DFT results

W(NtBu)2(NMe2)2 adsorbed on fluorinated β-Ga2O3(010), with 2.9 terminal F and 8.7 bridging F per nm² (molecular adsorbate, areal density 0.49 nm⁻²) was studied in r2SCAN+rVV10 (remark: the surface is metastable, as it has a lower form), where its deformation energy of the surface equals 1.85 eV, its adsorbate deformation energy equals 1.55 eV, its interaction energy of the strained adsorbate and surface in the distortion/interaction analysis equals -6.67 eV and its non-local van der Waals contribution to the adsorption energy equals -1.02 eV.

SiH₄ on clean anatase TiO₂(101) (molecular adsorbate, areal density 0.86 nm⁻²) was studied in r2SCAN+rVV10, where its deformation energy of the surface equals 0.02 eV, its adsorbate deformation energy equals 0.02 eV, its interaction energy of the strained adsorbate and surface in the distortion/interaction analysis equals -0.38 eV, its non-local van der Waals contribution to the adsorption energy equals -0.15 eV, its zero-point energy change upon adsorption (ΔZPE) equals 0.05 eV and its top harmonic vibrational wavenumber of the adsorbate equals 2271 cm-1.

Within r2SCAN+rVV10, CF3 adsorbed on Si0.5Ge0.5(100)-(2×1), with one H on each dimer atom (coverage 0.82 per nm², intact) (remark: one random arrangement of the alloy; at best metastable, as a reacted form is lower in r2SCAN+rVV10; a bond of the surface opens) is found to have a deformation energy of the surface of 2.41 eV, an adsorbate deformation energy of 0.23 eV, an interaction energy of the strained adsorbate and surface in the distortion/interaction analysis of -3.64 eV, a non-local van der Waals contribution to the adsorption energy of -0.19 eV, a zero-point energy change upon adsorption (ΔZPE) of 0.04 eV and a top harmonic vibrational wavenumber of the adsorbate of 1152 cm-1.

Within r2SCAN+rVV10, thiophene adsorbed on fluorinated monoclinic HfO2(-111), with 18.3 F per nm² (molecular adsorbate, areal density 0.76 nm⁻²) (remark: the surface is metastable, as it has a lower form; a bond of the surface opens) is found to have a deformation energy of the surface of 0.21 eV, an adsorbate deformation energy of 0.01 eV, an interaction energy of the strained adsorbate and surface in the distortion/interaction analysis of -0.85 eV and a non-local van der Waals contribution to the adsorption energy of -0.36 eV.

Within r2SCAN+rVV10, AlMe2Cl adsorbed on amorphous Ta2O5 with 4.7 OH per nm² (molecular adsorbate, areal density 0.79 nm⁻²) (remark: one small patch, and a learned potential made the glass; the surface is metastable, as it has a lower form) is found to have a deformation energy of the surface of 1.08 eV, an adsorbate deformation energy of 0.77 eV, an interaction energy of the strained adsorbate and surface in the distortion/interaction analysis of -3.98 eV and a non-local van der Waals contribution to the adsorption energy of -0.41 eV.

F₂ on pristine freestanding graphene (molecular adsorbate, areal density 0.77 nm⁻²) was studied in r2SCAN+rVV10 (remark: at best metastable, as a reacted form is lower in r2SCAN+rVV10), where its deformation energy of the surface equals 0.01 eV, its adsorbate deformation energy equals 0.42 eV, its interaction energy of the strained adsorbate and surface in the distortion/interaction analysis equals -0.70 eV, its non-local van der Waals contribution to the adsorption energy equals -0.07 eV, its zero-point energy change upon adsorption (ΔZPE) equals -0.01 eV and its top harmonic vibrational wavenumber of the adsorbate equals 466 cm-1.

dried amorphous SiO₂ with strained, exposed Si sites, 1.4 free OH/nm² and adsorbed WF₆ (molecular adsorbate, areal density 0.69 nm⁻²) was studied in r2SCAN+rVV10 (remark: one small patch, and a learned potential made the glass; the surface is metastable, as it has a lower form; at best metastable, as a reacted form is lower in r2SCAN+rVV10), where its deformation energy of the surface equals 0.01 eV, its adsorbate deformation energy equals 0.01 eV, its interaction energy of the strained adsorbate and surface in the distortion/interaction analysis equals -0.55 eV and its non-local van der Waals contribution to the adsorption energy equals -0.35 eV.

acetic acid adsorbed on bare rutile SnO2(110) (coverage 0.78 per nm², intact) was studied in r2SCAN+rVV10 (remark: at best metastable, as a reacted form is lower in r2SCAN+rVV10), where its deformation energy of the surface equals 0.32 eV, its adsorbate deformation energy equals 0.26 eV, its interaction energy of the strained adsorbate and surface in the distortion/interaction analysis equals -2.16 eV and its non-local van der Waals contribution to the adsorption energy equals -0.30 eV.

Within r2SCAN+rVV10, the NH₂/InP(110) adsorption system with a bare substrate (molecular adsorbate, areal density 0.68 nm⁻²) is found to have a deformation energy of the surface of 1.10 eV, an adsorbate deformation energy of 0.03 eV, an interaction energy of the strained adsorbate and surface in the distortion/interaction analysis of -2.82 eV, a non-local van der Waals contribution to the adsorption energy of -0.09 eV, a zero-point energy change upon adsorption (ΔZPE) of 0.18 eV and a top harmonic vibrational wavenumber of the adsorbate of 3571 cm-1.

Within r2SCAN+rVV10, AlCl3 adsorbed on bare W(110) (coverage 0.88 per nm², intact) (remark: at best metastable, as a reacted form is lower in r2SCAN+rVV10) is found to have a deformation energy of the surface of 0.16 eV, an adsorbate deformation energy of 1.62 eV, an interaction energy of the strained adsorbate and surface in the distortion/interaction analysis of -4.49 eV, a non-local van der Waals contribution to the adsorption energy of -0.50 eV, a zero-point energy change upon adsorption (ΔZPE) of 0.01 eV and a top harmonic vibrational wavenumber of the adsorbate of 530 cm-1.

Within r2SCAN+rVV10, Hf(OtBu)4 adsorbed on TiN(111), with a full layer of O in the places of the next N, and H on one O in three (molecular adsorbate, areal density 0.62 nm⁻²) (remark: an idealized termination; at best metastable, as a reacted form is lower in r2SCAN+rVV10) is found to have a deformation energy of the surface of 0.87 eV, an adsorbate deformation energy of 1.75 eV, an interaction energy of the strained adsorbate and surface in the distortion/interaction analysis of -4.33 eV and a non-local van der Waals contribution to the adsorption energy of -1.34 eV.

hexafluorobutadiene adsorbed on β-Si3N4(0001) with 6.0 OH and 6.0 NH per nm² (molecular adsorbate, areal density 0.67 nm⁻²) was studied in r2SCAN+rVV10 (remark: the surface is metastable, as it has a lower form), where its deformation energy of the surface equals 0.01 eV, its adsorbate deformation energy equals 0.02 eV, its interaction energy of the strained adsorbate and surface in the distortion/interaction analysis equals -0.59 eV and its non-local van der Waals contribution to the adsorption energy equals -0.34 eV.

Within r2SCAN+rVV10, N₂H₄ on 1 ML OH-capped 4H-SiC(0001) (one OH atop each top Si) (molecular adsorbate, areal density 1.02 nm⁻²) (remark: an idealized termination) is found to have a deformation energy of the surface of 0.43 eV, an adsorbate deformation energy of 0.01 eV, an interaction energy of the strained adsorbate and surface in the distortion/interaction analysis of -1.05 eV, a non-local van der Waals contribution to the adsorption energy of -0.17 eV, a zero-point energy change upon adsorption (ΔZPE) of 0.09 eV and a top harmonic vibrational wavenumber of the adsorbate of 3556 cm-1.

dicobalt hexacarbonyl tert-butylacetylene adsorbed on Si(110), with one H on each top Si atom (coverage 0.60 per nm², intact) was studied in r2SCAN+rVV10, where its deformation energy of the surface equals 0.01 eV, its adsorbate deformation energy equals 0.00 eV, its interaction energy of the strained adsorbate and surface in the distortion/interaction analysis equals -0.67 eV and its non-local van der Waals contribution to the adsorption energy equals -0.54 eV.

Within r2SCAN+rVV10, C2H4 adsorbed on bare Ge(100), with buckled dimers (p(2×2)) (coverage 0.78 per nm², intact) is found to have a deformation energy of the surface of 0.55 eV, an adsorbate deformation energy of 2.20 eV, an interaction energy of the strained adsorbate and surface in the distortion/interaction analysis of -4.19 eV, a non-local van der Waals contribution to the adsorption energy of -0.18 eV, a zero-point energy change upon adsorption (ΔZPE) of 0.06 eV and a top harmonic vibrational wavenumber of the adsorbate of 3119 cm-1.

MeSH adsorbed on bare monoclinic WO3(001) (molecular adsorbate, areal density 0.92 nm⁻²) was studied in r2SCAN+rVV10, where its deformation energy of the surface equals 0.18 eV, its adsorbate deformation energy equals 0.01 eV, its interaction energy of the strained adsorbate and surface in the distortion/interaction analysis equals -1.28 eV, its non-local van der Waals contribution to the adsorption energy equals -0.31 eV, its zero-point energy change upon adsorption (ΔZPE) equals 0.07 eV and its top harmonic vibrational wavenumber of the adsorbate equals 3166 cm-1.